{"compound": "GaAs (F-43m) with Sc on 1.56% of the Ga sites (3.4×10²⁰ cm⁻³)", "system": "periodic array of neutral dopants, at the undoped r2SCAN lattice, site symmetry -43m", "method": "r2SCAN meta-GGA", "remark": "not checked against measurements", "mean nearest-neighbor distance of Sc [Å]": 2.588, "displacement of Sc from the lattice site [Å]": 0.00, "mean nearest-neighbor distance of the replaced atom in the undoped host [Å]": 2.454}
{"compound": "GaN:Sc (P63mc, [Sc] = 1.2×10²¹ cm⁻³, 2.78% of Ga sites)", "system": "periodically repeated neutral impurity with 3m point symmetry, at the pure host's r2SCAN lattice constants", "method": "r2SCAN meta-GGA", "remark": "not checked against measurements", "mean nearest-neighbor distance of Sc [Å]": 2.055, "shortest nearest-neighbor distance of Sc [Å]": 2.050, "longest nearest-neighbor distance of Sc [Å]": 2.071, "displacement of Sc from the lattice site [Å]": 0.03, "mean nearest-neighbor distance of the replaced atom in the undoped host [Å]": 1.948}